| compound | symmetry | system | method | result |
|---|---|---|---|---|
| Zn4S3Se | Amm2 | - | r²SCAN0 | calculated energy gap 4.0 eV |
| ordered WS1.5Se0.5 | Cm, #8 | two-dimensional crystal, 2 ML | PBE+D3(BJ) | cleaving energy 0.6 J/m^2 |